Q: What does TASK give for a regular Si-Si bond with added 2 H near the interface of SiO2 on Si(001) (model 2) (1.9 Å from interface 1 on the Si side) (remark: one site in one model; a metastable level in HSE06; the same calculation in HSE06 missed its lab check)?
A: The ε(+2/+1) − E_VBM, Si is 0.08 eV.